When the Hf-F pair (Hf_Zr–F_O) in m-ZrO2 (charge 0, spin 1/2, on the O site with 3 Zr at a mean 2.09 Å, about C1 symmetry, nucleus: Zr with 6 O at 2.12 to 2.26 Å and 1 F at 2.23 Å, with the most spin) is calculated with DD-PBE0 on HSE06 geometries (remark: not checked against measurements), the quadrupole coupling eQVzz/h of ⁹¹Zr is -36.5 MHz.